Rb2AgVSe4 (Fddd) | hybrid DFT (HSE06) | calculated E_g (direct) 2.134 eV